DFT results

compound  case  method  remark  result
amorphous form of InGaZnO₄  O atom (bonded to 4 In; 2.68 Å from the defect) at interstitial H (charge -1; as H on metal; nearest metals Zn at 1.7 Å, In at 1.8 Å, Zn at 2.8 Å, In at 2.8 Å and Ga at 2.9 Å)  DFT-r2SCAN  not checked against measurements; a learned potential made the glass; usually not the lowest form at this charge; without the cell's charged background, about 0.2 eV higher per unit of positive charge; with the core hole its sign may differ  initial-state O 1s binding-energy shift (relative to its element's mean in the defect-free film) -0.31 eV; initial-state O 1s binding-energy shift (relative to the same atom without the defect) -0.31 eV
clean Ag(111) surface  etch step HBr(g) → Br (on 3 Ag) + H (on 3 Ag) (HBr breaking its H-Br bond), 1.15 nm² cell  r2SCAN+rVV10  -  Bader charge of the reacting Br atom at the transition state -0.35 e; Bader charge of the reacting H atom at the transition state 0.05 e
(2×1)-reconstructed Si(100) surface with each dimer atom capped by one H  Si atom (in C6H15O3Si; bonded to 3 O, and to Si of the surface) of the adsorbed product of the step Si-H* + Si(OEt)4 → Si-Si(OEt)3* + EtOH, coverage 0.85 per nm²  PBEsol ΔSCF on r2SCAN+rVV10 geometries  its lab check passed, but had no case like this; the product may have lower forms  core-level Si 2p3/2 binding energy (from the vacuum level of the adsorbate-free surface, calibrated to one measured line) 105.86 eV; core-level Si 2p3/2 binding-energy shift (relative to the substrate's own line) 1.87 eV
oxygen vacancy near the interface of silicon (110) with SiO₂  0.6 Å into the amorphous SiO2 from interface 2, at a site bonded to 2 Si  DFT-r2SCAN  one site in one model; shallow levels aren't counted  stable charge across the gap of Si 0.00 e
CuAu-type In₀.₅Ga₀.₅As  Pt-for-Ga substitution, net spin 1 μB at charge 0 and 0 μB at charge -1  DD-r2SCAN  such values missed their lab check  vertical photoionization energy (electron release from charge -1) 0.26 eV; vertical emission energy if radiative (hole capture at charge -1) 0.39 eV
Gd-substituted wurtzite Ga₀.₇₅Sc₀.₂₅N (4.17% cation-site substitution)  stress-free, one quasi-random Ga34Sc12Gd2N48 cell, uniform polarization reversal through the layered hexagonal structure  DFT-PBEsol  -  spontaneous polarization (half the charge switched along c) 117.6 μC/cm²
amorphous form of In₂O₃  O atom (neighbours In at 2.04 Å (which has 4 O), In at 2.08 Å (6 O), In at 2.15 Å (5 O); 2.31 Å from the defect) at an O vacancy (charge 0; the missing O was bonded to 4 In; nearest metals In at 1.8 Å, In at 2.0 Å, In at 2.6 Å, In at 3.0 Å and In at 3.7 Å)  LAK ΔSCF on r2SCAN geometries  not checked against measurements; a learned potential made the glass; it may ionize in a larger cell  core-level O 1s binding-energy shift (relative to its element's mean in the defect-free film) 0.29 eV
bare TiSi₂ (001) substrate (C54 phase)  O atom (bonded to 2 H, and to Ti of the surface) of intact adsorbed H2O, coverage 0.64 per nm²  PBEsol ΔSCF on r2SCAN+rVV10 geometries  its lab check passed, but had no case like this; the thin slab distorts; the surface is metastable, as it has a lower form  core-level O 1s binding energy (from the Fermi level, calibrated to one measured line) 534.16 eV